AsCl$_{5}$ (P2$_{1}$/c, monoclinic) | PET-OMat-S (machine-learned potential) (remark: doubtful: it includes the strain energy of another functional's geometry) | ΔH$_{f}$ -0.63 eV atom⁻¹
Mo$_{6}$IrRh (Pm$\bar{3}$, cubic) | MACE-MPA-0 (machine-learned potential) | ΔH$_{f}$ -0.07 eV atom⁻¹
Al$_{7}$PAs$_{4}$Sb$_{2}$ (R3m, rhombohedral) | PET-MAD-S 1.6 (machine-learned potential) | ΔH$_{f}$ -0.49 eV atom⁻¹
Na$_{2}$CdGeS$_{4}$ (Pmn2$_{1}$, orthorhombic) | r2SCAN | ΔH$_{f}$ -0.93 eV atom⁻¹
CaPdMn (Imma, orthorhombic) | HSE06 (remark: not the ground state; doubtful: it includes the strain energy of another functional's geometry) | ΔH$_{f}$ -0.39 eV atom⁻¹
Sc$_{5}$Tl$_{3}$ (P4/mmm, tetragonal) | PBEsol | ΔH$_{f}$ -0.30 eV atom⁻¹
Ag3ClI2 (Imm2) | LDA (remark: doubtful: it includes the strain energy of another functional's geometry) | ΔH$_{f}$ -0.42 eV atom⁻¹
Ta$_{2}$VS$_{6}$ (P$\bar{3}$1m, trigonal) | r2SCAN+D3(BJ) (remark: doubtful) | ΔH$_{f}$ -1.24 eV atom⁻¹
TaIn$_{2}$O$_{4}$ (Imma, orthorhombic) | HSE06 (remark: doubtful: it includes the strain energy of another functional's geometry) | ΔH$_{f}$ -1.77 eV atom⁻¹
Ta12Os3Ir (I4/mmm) | PBEsol | ΔH$_{f}$ -0.27 eV atom⁻¹
ordered ScSi$_{0.25}$Ge$_{0.75}$ (P$\bar{1}$, triclinic), P$\bar{1}$ chemical order, 50% hetero-pairs | r2SCAN | ΔH$_{f}$ -0.89 eV atom⁻¹
Ru2HfGe2 (I4/mmm) | SevenNet-l3i5 (machine-learned potential) | ΔH$_{f}$ -0.40 eV atom⁻¹
MoOBr$_{4}$ (I4, tetragonal) | r2SCAN+rVV10 | ΔH$_{f}$ -1.14 eV atom⁻¹
Nb$_{2}$W$_{3}$TiC$_{6}$ (P4mm, tetragonal) | SG4 | ΔH$_{f}$ -0.31 eV atom⁻¹
Ni$_{5}$Ge (C2/m, monoclinic) | PET-OMat-S (machine-learned potential) | ΔH$_{f}$ -0.16 eV atom⁻¹
YS$_{2}$ (P4$_{2}$/mnm, tetragonal) | BLYP | ΔH$_{f}$ -1.49 eV atom⁻¹